Simulation summary

compound, space group, case, theory, remark, result
Nb6WC2N5, #156, -, AM05, doubtful: it includes the strain energy of another functional's geometry, enthalpy of formation -0.87 eV atom⁻¹
ordered GeS0.75Se1.25, #5, +1% (001) biaxial strain, DFT-LDA, doubtful, harmonic mean of the directional hole effective masses 1.592 mₑ
Hf2N2Se, P-3m1, on the lattice of Hf2N2S, HSE, -, calculated smallest direct gap 2.753 eV
SbVSe4, -, "two-dimensional (2D) nanosheet, +0.8% in-plane uniaxial strain perpendicular to the shortest lattice vector", GGA-PBEsol, -, electronic DOS in a window of about ±0.2 eV centered on the Fermi energy 0.497 states/eV per atom; maximum local spin moment 0.380 μB; strain energy per atom 0.197 meV atom⁻¹; 2D uniaxial stress σ (positive in tension) 0.318 N/m